Computed values

At the ωB97M-V/SMD//B3LYP-D4 level, Si-Ge bond oxidation in an aqueous medium with H2O2 as the oxidizing agent (SiGe represented by a Si(GeH3)(OH)2-GeH3 cluster) (microsolvated by 3 additional H2O, c(etchant) = 1 mol/L, oxidation in multiple steps) (remark: this method missed its lab check; the change with temperature is unreliable; ωB97M-V's barriers for Ge and SiGe are far above those from measured etch rates) shows a maximum Gibbs energy rise from the reactants or any minimum to a later transition state at 80 °C of 111.2 kJ mol⁻¹ and a log₁₀(k_TST/s⁻¹) per bond (80 °C, [etchant] = 1 M) of -3.6.
At the ωB97M-V/SMD//B3LYP-D4 level, the cleavage of the Si–N bond of the silicon nitride cluster model Si(NHSiH3)2F-NHSiH3 by H3PO4 in aqueous solution (3 additional explicit H₂O, etchant at 1 mol L⁻¹, associative reaction path) (remark: this method missed its lab check; the change with temperature is unreliable; ωB97M-V's Si-N barriers are far below those from measured etch rates) shows a maximum Gibbs energy rise from the reactants or any minimum to a later transition state at 80 °C of 54.1 kJ mol⁻¹, a log₁₀(k_TST/s⁻¹) per bond (80 °C, [etchant] = 1 M) of 4.9, a maximum Gibbs energy rise from the reactants or any minimum to a later transition state at 160 °C of 72.4 kJ mol⁻¹ and a log₁₀(k_TST/s⁻¹) per bond (160 °C, [etchant] = 1 M) of 4.2.
At the ωB97M-V/SMD//B3LYP-D4 level, the wet-etch reaction in which NH3 in water breaks the Si-Si bond of silicon modeled as a SiH(SiH3)2-SiH3 cluster (direct mechanism with no adduct intermediate, 3 additional explicit waters, etchant concentration 1 mol/L) (remark: this method missed its lab check; the change with temperature is unreliable) shows a maximum Gibbs energy rise from the reactants or any minimum to a later transition state at 80 °C of 159.1 kJ mol⁻¹ and a log₁₀(k_TST/s⁻¹) per bond (80 °C, [etchant] = 1 M) of -10.7.
According to ωB97M-V/SMD//B3LYP-D4, the aqueous cleavage of the Si-O bond of SiF2-O in the ring SiF2O(SiH2O)4 (a cluster model of SiO2) by HF2⁻ (3 further explicit waters, etchant at 1 mol/L, associative path) (remark: this method missed its lab check; the change with temperature is unreliable) has a maximum Gibbs energy rise from the reactants or any minimum to a later transition state at 80 °C of 34.2 kJ mol⁻¹ and a log₁₀(k_TST/s⁻¹) per bond (80 °C, [etchant] = 1 M) of 7.8.
According to ωB97M-V/SMD//B3LYP-D4, the aqueous cleavage of the Sn-O bond of Sn(CH3)(OH)2-OSn(OH)2CH3 (a cluster model of a tin-oxo resist) by HF2⁻ (3 additional explicit water molecules, 1 M etchant, pathway in which the metal first binds the incoming group) (remark: this method missed its lab check; the change with temperature is unreliable; the metal has fewer neighbors than in many solids, so may react far more easily than its film; the metal may hold too few waters; ωB97M-V's barriers on metals are below measured ones; forms with a further bridge, which can be much lower, were left out) has a maximum Gibbs energy rise from the reactants or any minimum to a later transition state at 80 °C of 31.3 kJ mol⁻¹ and a log₁₀(k_TST/s⁻¹) per bond (80 °C, [etchant] = 1 M) of 8.2.
According to ωB97M-V/SMD//B3LYP-D4, the cleavage of the Si–N bond of the silicon nitride cluster model Si(NHSiH3)2F-NHSiH3 by NH3 in aqueous solution (3 additional explicit H₂O, etchant at 1 mol L⁻¹, associative reaction path) (remark: this method missed its lab check; the change with temperature is unreliable; ωB97M-V's Si-N barriers are far below those from measured etch rates) has a maximum Gibbs energy rise from the reactants or any minimum to a later transition state at 80 °C of 86.1 kJ mol⁻¹ and a log₁₀(k_TST/s⁻¹) per bond (80 °C, [etchant] = 1 M) of 0.1.
At the ωB97M-V/SMD//B3LYP-D4 level, the cleavage of the In–As bond by HF in water for the In(OH)2(H2O)-AsH2 cluster model of InAs (3 additional explicit water molecules, 1 M etchant, pathway in which the metal first binds the incoming group) (remark: this method missed its lab check; the change with temperature is unreliable; the metal has fewer neighbors than in many solids, so may react far more easily than its film; the metal may hold too few waters; ωB97M-V's barriers on metals are below measured ones) shows an overall free-energy barrier ΔG‡ (80 °C, largest climb from the reactants or any earlier minimum, even an off-pathway one) of 97.0 kJ mol⁻¹ and a log₁₀(k_TST/s⁻¹) per bond (80 °C, [etchant] = 1 M) of -1.5.
At the ωB97M-V/SMD//B3LYP-D4 level, Ge-Ge bond cleavage in GeH(GeH3)2-GeH3 (a cluster model of germanium) by HF2⁻ in aqueous solution (direct mechanism with no adduct intermediate, 3 additional explicit waters, etchant concentration 1 mol/L) (remark: this method missed its lab check; the change with temperature is unreliable; ωB97M-V's barriers for Ge and SiGe are far above those from measured etch rates) shows a maximum Gibbs energy rise from the reactants or any minimum to a later transition state at 80 °C of 165.3 kJ mol⁻¹ and a log₁₀(k_TST/s⁻¹) per bond (80 °C, [etchant] = 1 M) of -11.6.
At the ωB97M-V/SMD//B3LYP-D4 level, water attack in the aqueous phase that breaks the Si–Si bond of SiF2-Si on a (100)-type edge of a ten-atom silicon cage passivated with hydrogen (pure water, 3 explicit water molecules added, via the associative pathway) (remark: this method missed its lab check; the change with temperature is unreliable) shows a maximum Gibbs energy rise from the reactants or any minimum to a later transition state at 80 °C of 62.8 kJ mol⁻¹, a log10 of the pseudo-first-order Eyring rate constant per bond in s⁻¹ at 80 °C in pure water of 3.6, a maximum Gibbs energy rise from the reactants or any minimum to a later transition state at 160 °C of 76.4 kJ mol⁻¹ and a log10 of the pseudo-first-order Eyring rate constant per bond in s⁻¹ at 160 °C in pure water of 3.7.
At the ωB97M-V/SMD//B3LYP-D4 level, the aqueous cleavage of the Y-O bond of YCl2(H2O)-OY(OH)2(H2O) (a cluster model of Y2O3) by HF with H3O⁺ (3 further explicit waters, etchant at 1 mol/L, its parts already together, a path on which the metal first binds the new group) (remark: this method missed its lab check; the change with temperature is unreliable; the metal has fewer neighbors than in many solids, so may react far more easily than its film; the metal may hold too few waters; ωB97M-V's barriers on metals are below measured ones; forms with a further bridge, which can be much lower, were left out) shows a maximum Gibbs energy rise from the reactants or any minimum to a later transition state at 80 °C of 63.0 kJ mol⁻¹ and a common logarithm of the transition-state theory (TST) rate per bond per second with 1 molar pre-associated etchant at 80 °C of 3.5.
At the ωB97M-V/SMD//B3LYP-D4 level, HF2⁻-mediated Ge–O cleavage of Ge(OH)2F-OSiH3, a cluster model of oxidized SiGe, in aqueous solution (3 additional explicit H₂O, etchant at 1 mol L⁻¹, associative reaction path) (remark: this method missed its lab check; the change with temperature is unreliable) shows a maximum Gibbs energy rise from the reactants or any minimum to a later transition state at 80 °C of 31.4 kJ mol⁻¹ and a log₁₀(k_TST/s⁻¹) per bond (80 °C, [etchant] = 1 M) of 8.2.
According to ωB97M-V/SMD//B3LYP-D4, aqueous-phase scission of the indium–arsenic bond in In(OH)2(H2O)-AsH2 (a molecular model for InAs) by the HF2⁻ ion (3 additional explicit water molecules, 1 M etchant, pathway in which the metal first binds the incoming group) (remark: this method missed its lab check; the change with temperature is unreliable; the metal has fewer neighbors than in many solids, so may react far more easily than its film; the metal may hold too few waters; ωB97M-V's barriers on metals are below measured ones) has an overall free-energy barrier ΔG‡ (80 °C, largest climb from the reactants or any earlier minimum, even an off-pathway one) of 98.9 kJ mol⁻¹ and a log₁₀(k_TST/s⁻¹) per bond (80 °C, [etchant] = 1 M) of -1.8.